DFT results

Q: What does DFT-r2SCAN give for substitutional Hg on the Zn site at a mixed-type threading dislocation with b = a + c in zinc(II) oxide (ZnO) (space group P63mc, no. 186) (b = 1/3⟨11-23⟩, line direction [0001], slip plane (1-100), lowest-energy core found, one defect every 10.4 Å along the line)?
A: The shortest interatomic distance from Hg in the bulk crystal (charge state 0) is 2.23 Å, the net charge on the mercury atom from Löwdin population analysis, for the bulk defect with total charge 0 is 1.27 e and the V_rel in bulk (charge state 0) is 9.3 Å3.